180° domain wall on the (100) plane of Pca2_1 HfO2, with the tetragonal pattern reversed and the polar layers shifted by half a cell
functional: LDA on r²SCAN+rVV10 geometries
remark: not checked against measurements
domain wall energy: 829 mJ/m²
barrier for the whole wall to move one step, with oxygen staying in its cation tetrahedron: 287.3 mJ/m²

the reaction Rh(PF3)4* → Rh(PF3)3* + PF3* on Al/Rh-terminated RhAl(110)
functional: harmonic transition-state theory on r²SCAN+rVV10//rev-vdW-DF2
remark: the same calculation in rev-vdW-DF2 missed its lab check on barriers; the saddle has no imaginary mode on a rigid slab
base-10 logarithm of the forward reaction rate constant in s⁻¹ at 200 °C: 11.8
base-10 logarithm of the forward reaction rate constant in s⁻¹ at 300 °C: 11.8
base-10 logarithm of the forward reaction rate constant in s⁻¹ at 400 °C: 11.8
log10 kb (s⁻¹ per site, unit coverages) at 300 °C: -6.4

orthorhombic Si2N2O (disilicon dinitride oxide) in Cmc21, no. 36, vacancy on the Si sublattice next to an interstitial H atom, charge -2, spin 1/2, about C1 symmetry, nucleus: Si with 3 N at 1.63 to 1.77 Å and 1 O at 1.67 Å, 4.58 Å from the atom with the most spin
functional: r²SCAN on HSE06 geometries
atomic spin population (Voronoi partitioning): 0.005 electrons

δ-titanium(III) nitride, S incorporated on the N sublattice next to a vacancy on the N sublattice, in the lowest-energy configuration along its migration path
functional: r2SCAN
remark: a rival form or path lies close; not checked against measurements
lowest eigenvalue of the elastic dipole tensor (positive for lattice expansion): 18.0 eV
intermediate principal elastic dipole component (sign convention: positive = expansive): 19.9 eV
maximum eigenvalue of the elastic dipole tensor Pij (positive = expansive): 21.6 eV

dissociative ionization of gaseous SiF2(OH)2 by electron impact to give SiF2(OH) + OH⁺ + 2 e⁻
functional: r²SCAN-D4//ωB97X-D3(BJ)
remark: not checked against measurements
thermochemical threshold Eth(0 K): 18.66 eV

decomposition of surface-bound NHN to surface-bound NH and nitrogen adatom on Ru(10-15)
functional: rev-vdW-DF2
remark: this method missed its lab check
ETS − EIS, with the adsorbed reactant as initial state: 0.30 eV

amorphous SiO2 with 4.1 OH per nm², reaction O-H* + HfCp(NMe2)3 → O-Hf(C5H5)(NMe2)2* + HNMe2 (HfCp(NMe2)3 = (cyclopentadienyl)tris(dimethylamido)hafnium) at a full inhibitor layer of butanoic acid (bound by nPrCOOH + OH* → C4H7O2* + H2O; 3.4 per nm²), 1.45 nm² cell, gas at 10 Pa
functional: transition-state theory on rev-vdW-DF2//r²SCAN+rVV10
remark: not checked against measurements; from a constrained structure, not a true saddle; one patch of a glass that a learned potential made; the slab has a lower form; with estimated vibrations
Arrhenius activation energy Ea with the adsorbed state as initial state, T = 250 °C: 1.41 eV
log10(k/s⁻¹) from the adsorbed state at 250 °C: -3.3
log10 of the reactive sticking probability at 250 °C: -16.0

amorphous InGaZnO4 with a surface OH density of 6.9 nm⁻², Si atom (in Cl4Si2; bonded to Cl and Si, and to 2 O of the surface) of the adsorbed product of the step O-H* + O-Si(SiCl3)Cl2* → (O)2Si(SiCl3)Cl* + HCl (earlier: Si2Cl6 binds at O-H and loses Cl as HCl; SiCl3 = trichlorosilyl), surface coverage 0.86 nm⁻²
functional: PBEsol ΔSCF on r²SCAN+rVV10 geometries
remark: its lab check passed, but had no case like this; one small patch, and a learned potential made the glass; the surface is metastable, as it has a lower form; the product may have lower forms
silicon 2p3/2 ionisation energy referred to the adsorbate-free surface's vacuum level after calibration against a single measured line: 106.49 eV

a 4-atom Pd cluster on hydroxylated α-Al2O3(0001), with 15.3 bridging OH per nm², lowest flat-lying form
functional: r²SCAN+rVV10
remark: may include a change of the surface itself; the flat form may be barely stable, or a saddle
shortest Pd-Pd distance in the cluster: 2.47 angstrom
shortest distance to a surface H atom: 2.19 angstrom
overall charge state of the cluster from Bader charge analysis: 0.03 e
sum of the Hirshfeld spin moments of the cluster atoms: 2.0 μB
cluster–support adhesion energy, E_adh (gas-phase cluster fixed in the adsorbed geometry as reference, positive for binding): 2.34 eV

gaseous HfCl(NH2)3⁺, doublet, cation of: triamidochlorohafnium
functional: ωB97X-D3(BJ)
lowest spin population (Hirshfeld) on an individual amido ligand: 0.01
maximum spin population on an individual amido ligand from Hirshfeld analysis: 0.53

clean cobalt (0001) surface, ordered monolayer of the thiol C12H23F3S (R-SH → RS* + ½ H2, R = 12,12,12-trifluorododecyl), grafting density 3.81 molecules/nm², 1 per simulation cell
functional: BEEF-vdW on rev-vdW-DF2 geometries
remark: not checked against measurements
SAM formation energy per molecule vs the unfunctionalized surface and gas-phase precursor (negative if exothermic): -1.98 eV
WF of the uncoated surface: 5.14 eV

isolated H adatom on a free-standing β-As monolayer
functional: r²SCAN+rVV10
remark: not checked against measurements
neutral defect formation energy referenced to H2 gas: 1.08 eV